Computed values

Task: estimate the PBEsol result for Ba₃HfMn₂O₉ in P3̄m1 (under +3% shear between [0001] and [112̄0]).
Answer: computed minimum direct energy gap 1.325 eV

Q: What does PBEsol0 give for CsKSnF6 in P312 (on the lattice of CsTlSnF6)?
A: The computed minimum direct energy gap is 8.408 eV.

Q: What does DD-RSH-CAM give for C14H14I2N2OZn in P-1?
A: The computed minimum direct energy gap is 4.426 eV.

Task: estimate the CAM-B3LYP result for Cs₂PdO₂ in Immm.
Answer: computed minimum direct energy gap 6.181 eV

Task: estimate the HSE12s result for MgCdZnHgTe4 in Pmm2 (+2% uniaxial strain along [010], other dimensions held).
Answer: computed minimum direct energy gap 1.443 eV

Task: estimate the SCAN+rVV10 result for C₁₀H₁₀Au₂Cl₂N₂S₂ in P1̄.
Answer: computed minimum direct energy gap 2.340 eV

Q: What does HSE06+D3(BJ) give for OCl₂ in I4₁/amd (under 0.5 GPa pressure)?
A: The computed minimum direct energy gap is 2.861 eV.

Task: estimate the PBE0 result for ordered Sc₀.₂₅In₀.₂₅Al₀.₅N in P3m1.
Answer: computed minimum direct energy gap 3.577 eV

Task: estimate the r2SCAN+rVV10 result for MoPt2Se5Te in Cm (+1.5% uniaxial strain along [010], other dimensions held).
Answer: computed minimum direct energy gap 0.183 eV

Task: estimate the HSE06+D3 result for GeH₃F₂NOS in P1̄ (under 0.5 GPa pressure).
Answer: computed minimum direct energy gap 7.055 eV

Task: estimate the optB88-vdW result for YInS3 in Cmc21.
Answer: computed minimum direct energy gap 1.789 eV

Task: estimate the HSE06+D3 result for CaAu₂GeS₂Se₂ in C2 (biaxially strained by +1.2% in the (100) plane).
Answer: computed minimum direct energy gap 2.107 eV, directionally averaged hole effective mass (harmonic mean) 0.575 m_0, strain energy 1.076 meV per atom and average of the two in-plane principal stresses (tension taken as positive) 0.593 GPa